Simulation summary

isolated neutral Kr–Pb diatomic system, lowest electronic state found, head-on collision, vs. center-of-mass energy
functional: scalar-relativistic MP2
remark: not checked against measurements
distance of closest approach (at 300 eV): 0.977 Å
distance of closest approach (at 1000 eV): 0.723 Å
distance of closest approach (at 3000 eV): 0.524 Å

isolated neutral C–S diatomic system, lowest electronic state found, head-on collision, vs. center-of-mass energy
functional: scalar-relativistic r2SCAN
remark: not checked against measurements; the basis may hold a barely bound electron too tightly
distance of closest approach (at 3000 eV): 0.1728 Å

isolated neutral Ca–Ba diatomic system, lowest electronic state found, head-on collision, vs. center-of-mass energy
functional: scalar-relativistic Hartree-Fock
remark: not checked against measurements; the basis may hold a barely bound electron too tightly
distance of closest approach (at 1000 eV): 0.612 Å

isolated neutral Mo–In diatomic system, lowest electronic state found, head-on collision, vs. center-of-mass energy
functional: scalar-relativistic Hartree-Fock
remark: not checked against measurements
distance of closest approach (at 1 eV): 2.425 Å
distance of closest approach (at 3 eV): 2.176 Å
distance of closest approach (at 10 eV): 1.851 Å
distance of closest approach (at 30 eV): 1.547 Å
distance of closest approach (at 100 eV): 1.216 Å
distance of closest approach (at 300 eV): 0.942 Å